DFT results

Formula & Case & Functional & Remark & Result \\
\hline
α-cristobalite SiO2(101) surface with a single-silanol density of 4.9 nm⁻² & reaction O-H* + BCl3 → O-BCl2* + HCl (first ligand exchange), 1.63 nm² cell & rev-vdW-DF2//r²SCAN+rVV10 & not checked against measurements & reactant adsorption energy (negative if bound) -0.58 eV; reaction energy from separated reactants to separated products, best site found -0.62 eV \\
mono-H-terminated Si(100)-(2×1) (one H bonded to each dimer atom) & etch step H2O2(g) → H2O (near the surface, with no covalent bond to it) + O (on the site's own Si and its neighbour Si), with the surface's Si-Si parted (the first reaction of H2O2 near the Si-H end group's bond of (*Si)2(*SiH)SiH), 1.18 nm² cell & r²SCAN+rVV10 & not checked against measurements & reactant adsorption energy before reaction (negative means binding) -0.30 eV; energy of reaction, separated reactants to product -5.41 eV \\